When Ge5Si (space group P3m1, #156) (uniaxial strain ε = -0.8% along [0001]) is calculated with PET-OMat-S (machine-learned potential), the strain energy per atom is 0.620 meV/atom and the axial stress under uniaxial loading (tensile positive) is -1.056 GPa.
We ran PBEsol on NaAl2S3I (space group Cm, #8) (biaxially strained by -2.25% in the (001) plane, cell otherwise fixed) and found that its strain energy per atom is 6.313 meV/atom and its average in-plane stress (tensile positive) is -1.801 GPa.
We ran r²SCAN on Sr2AgAuO4 (space group C2/m, #12) (ε_biax = -0.5% in the (100) plane) and found that its strain energy per atom is 0.333 meV/atom and its average in-plane stress (tensile positive) is -0.675 GPa.
We ran rVV10 on W2S3Te (space group P3m1) (+1% uniaxial strain along [11-20]) and found that its strain energy per atom is 1.154 meV/atom and its axial stress under uniaxial loading (tensile positive) is 1.794 GPa.
When Ba2AlTaO6 (space group Fm-3m) (+0.5% uniaxial strain along [001]) is calculated with r²SCAN, the strain energy per atom is 0.142 meV/atom and the axial stress under uniaxial loading (tensile positive) is 0.906 GPa.
When ordered Si0.5Ge0.5 (space group Imm2, #44) (biaxially strained by -2.4% in the (001) plane, cell otherwise fixed) is calculated with PET-OMat-S (machine-learned potential), the strain energy per atom is 14.62 meV/atom and the average in-plane stress (tensile positive) is -4.409 GPa.
We ran PET-OMat-S (machine-learned potential) on rock-salt ZnO (uniaxial strain ε = +0.5% along [001]) and found that its strain energy per atom is 0.061 meV/atom and its axial stress under uniaxial loading (tensile positive) is 0.424 GPa.
We ran r²SCAN on SrSc2O4 (space group Ama2, #40) (ε_biax = -0.5% in the (010) plane) and found that its strain energy per atom is 0.256 meV/atom and its average in-plane stress (tensile positive) is -0.489 GPa.
When WOCl4 (space group I4, #79) (ε_biax = -1% in the (001) plane) is calculated with r²SCAN+rVV10, the strain energy per atom is 0.408 meV/atom and the average in-plane stress (tensile positive) is -0.285 GPa.
When wurtzite BP (space group P63mc) (+3% uniaxial strain along [11-20], other dimensions held) is calculated with PET-OMat-S+D3(BJ) (machine-learned potential), the strain energy per atom is 12.01 meV/atom and the axial stress under uniaxial loading (tensile positive) is 10.88 GPa.
We ran CHGNet 0.3.0+D3(BJ) (machine-learned potential) on K2Ba2BiSb (space group P-4m2, #115) (ε_biax = -2.25% in the (100) plane) and found that its strain energy per atom is 2.151 meV/atom and its average in-plane stress (tensile positive) is -0.403 GPa.
When Si (space group C2/m, #12) (uniaxial strain ε = +1% along [100]) is calculated with PBEsol, the strain energy per atom is 0.724 meV/atom and the axial stress under uniaxial loading (tensile positive) is 1.159 GPa.
When β-Ga2O3 ([010] axis strained by +2%, remaining dimensions unchanged) is calculated with PET-MAD-S 1.6 (machine-learned potential), the strain energy per atom is 4.204 meV/atom and the axial stress under uniaxial loading (tensile positive) is 6.353 GPa.
When CaWO4 (space group P2/c, #13) (ε_biax = -1.6% in the (100) plane) is calculated with PBEsol, the strain energy per atom is 3.421 meV/atom and the average in-plane stress (tensile positive) is -2.767 GPa.
When β-cristobalite SiO2 (space group I-42d, #122) (ε_biax = +0.8% in the (001) plane) is calculated with BEEF-vdW, the strain energy per atom is 0.044 meV/atom and the average in-plane stress (tensile positive) is 0.371 GPa.
When Ag3AsSe4 (space group P-43m, #215) (biaxially strained by -2.4% in the (111) plane, cell otherwise fixed) is calculated with HSE06, the strain energy per atom is 10.23 meV/atom and the average in-plane stress (tensile positive) is -2.706 GPa.